GeHfO4 in Cmmm; DFT (PBE); maximum distance from Hf to its first-shell neighbors 2.122 Å